DFT results

HSE06 on r2SCAN geometries gives a Ga atom (bonded to 4 O and 1 H; to 4 O without the defect; 1.79 Å from the defect) at an O vacancy holding one H (charge -1; as H on metal; the missing O was bonded to 3 Ga; nearest metals Ga at 1.8 Å, Ga at 1.8 Å, Ga at 2.5 Å, Ga at 3.4 Å and Ga at 3.7 Å) in amorphous gallium zinc oxide with an atomic Ga:Zn ratio of 5:1 (remark: such values missed their lab check; a learned potential made the glass; metals trap two of the electrons) a ⁷¹Ga quadrupolar coupling constant C_Q of 19.1 MHz.